| Compound | Space group | System | Theory | Density of states within about 0.2 eV of the Fermi level [states/eV per atom] | Energy relative to the unstrained cell [meV/atom] | Shear stress [GPa] |
|---|---|---|---|---|---|---|
| orthorhombic Au₂Ag₃ | Immm | +3.6% shear deformation between [010] and [100] | DFT-r2SCAN | 0.236 | 2.955 | 1.463 |